With RPBE, we obtain for Hf at the Cu/TaN coincidence phase boundary, (111) plane of Cu against the N-terminated (0001) plane of WC-type TaN (one solute atom per 0.66 nm², matched at 4:3 surface cells, rotated by 30°, TaN strained by -0.6% and -0.6%) (remark: the same calculation in r2SCAN missed its lab check; an idealized interface, with no sites tried inside the TaN; may depend strongly on the coverage; the two sides sheared, so it depends on the coverage; the fracture surfaces are metastable) a Rice-Wang strengthening energy per solute atom (positive = strengthening, negative = embrittling), solute remaining on the TaN surface of -0.12 eV.
Calculations on C on the Si site at the Pnma NiSi(010)/bilayer graphene coincidence interface (one solute atom per 1.13 nm², matched at 4:21 surface cells, rotated by 12.6°, graphene strained by 2.4% and 1%) with RPBE+D4 (remark: the same calculation in r2SCAN missed its lab check; an idealized interface, with no sites tried inside the graphene; a lower, rearranged form isn't counted) yield a Rice-Wang strengthening energy per solute atom (positive = strengthening, negative = embrittling), solute remaining on the NiSi surface of -0.11 eV.
With r²SCAN, we obtain for Re impurity at the coincidence interface of (110)-oriented Mo and (0001)-oriented Ti (one solute atom per 1.05 nm², matched at 15:14 surface cells, rotated by 0.4°, Ti strained by 1.4% and -0.6%) (remark: this method missed its lab check; an idealized interface, with no sites tried inside the Ti; the partner has distorted; a lower, rearranged form isn't counted; may depend strongly on the coverage; the host has moments that may be an artifact) a change in ideal work of separation per segregant atom, Rice-Wang thermodynamic model, segregant on the Mo fracture surface (negative if embrittling) of 1.51 eV and a W_sep(segregated) − W_sep(clean), solute on the Mo free surface of 0.23 J/m^2.
Calculations on interstitial Cu at the Σ3 (112)[1-10] symmetric tilt grain boundary in rock-salt TiN (one solute atom per 0.88 nm²) with r²SCAN (remark: not checked against measurements) yield a Rice-Wang change in work of separation per solute atom, solute at its most stable site on either fracture surface (negative if embrittling) of -1.00 eV, a Δ(2γ_int), solute at its most stable site on either fracture surface of -0.18 J/m^2 and a free surface segregation energy E_seg (bulk TiN interstitial reference, solute in its lowest-energy site on either fracture surface, exothermic negative) of -6.89 eV.
With r²SCAN, we obtain for fcc Cu symmetric tilt Σ5 (310)/[001] GB with V solute (one solute atom per 0.81 nm²) (remark: only its sign was checked against measurements) a Rice-Wang change in work of separation per solute atom, solute at its most stable site on either fracture surface (negative if embrittling) of 0.51 eV and a Δ(2γ_int), solute at its most stable site on either fracture surface of 0.10 J/m^2.
With RPBE, we obtain for C at the Cu(111)/β-Si3N4(0001) coincidence interface (one solute atom per 0.50 nm², matched at 9:1 surface cells, rotated by 0°, Si3N4 strained by -0.3% and -0.3%) (remark: the same calculation in r2SCAN missed its lab check; an idealized interface, with no sites tried inside the Si3N4; the fracture surfaces are metastable; the conductor would break within itself first; holds only for this coverage, as the guest rebuilds the face; includes a transfer of charge that parted faces wouldn't have) a Rice-Wang strengthening energy per solute atom (positive = strengthening, negative = embrittling), solute remaining on the Si3N4 surface of -1.17 eV.
Calculations on Ge at the Σ11 (113)[1-10] symmetric tilt grain boundary in fcc Ir (one solute atom per 0.86 nm²) with r²SCAN (remark: only its sign was checked against measurements) yield a Rice-Wang strengthening energy per solute atom (positive = strengthening, negative = embrittling), solute left at its as-cleaved site of -1.52 eV and a solute-induced change in work of separation, without solute migration to a more stable surface site of -0.28 J/m^2.
With RPBE, we obtain for Pd at the coincidence-site interface formed by Cu(111) and 3C-SiC(-1-1-1) with C termination (one solute atom per 0.72 nm², matched at 13:9 surface cells, rotated by 13.9°, SiC strained by -1.4% and -1.4%) (remark: the same calculation in r2SCAN missed its lab check; an idealized interface, with no sites tried inside the SiC) a change in ideal work of separation per segregant atom, Rice-Wang thermodynamic model, segregant on the Cu fracture surface (negative if embrittling) of -0.09 eV.